Relaxed structures from a DFT study of the gas-phase protolysis VCl4 + N2H4 → V(NH2NH)Cl3 + HCl

They can include metastable forms and fragments. Learned potentials proposed many of the starting structures.

A free molecule (3 Cl, 3 H, 2 N and 1 V atoms, doublet), relaxed in ωB97X-D3(BJ):
9
pbc="F F F"
V 0.618 -0.147 0.678
Cl -0.06 0.801 2.501
Cl 2.736 0.195 0.293
Cl 0.388 -2.31 0.682
N 0.127 0.737 -0.883
H 0.431 0.378 -1.784
N -1.057 0.158 -0.426
H -1.756 0.833 -0.139
H -1.427 -0.645 -0.922

The reactants' complex (4 Cl, 4 H, 2 N and 1 V atoms, doublet), relaxed in ωB97X-D3(BJ):
11
pbc="F F F"
V 1.118 0.543 -0.389
Cl 1.219 -1.452 -1.234
Cl -0.379 2.003 -0.966
Cl 1.926 0.883 1.593
Cl 2.765 1.37 -1.531
N -0.53 -0.319 0.76
H -0.17 -1.087 1.323
H -0.846 0.376 1.433
N -1.705 -0.807 0.082
H -2.036 -0.023 -0.476
H -1.362 -1.487 -0.594

The reactants' complex (4 Cl, 4 H, 2 N and 1 V atoms, doublet), relaxed in ωB97X-D3(BJ):
11
pbc="F F F"
V 0.617 0.041 0.853
Cl -0.264 0.298 2.805
Cl 0.277 -2.229 0.828
Cl 2.757 -0.13 0.635
Cl 0.593 2.287 0.377
N 0.054 -0.116 -1.129
H 0.094 -1.029 -1.568
H 0.214 0.677 -1.739
N -1.093 0.046 -0.307
H -1.564 0.931 -0.462
H -1.686 -0.776 -0.293
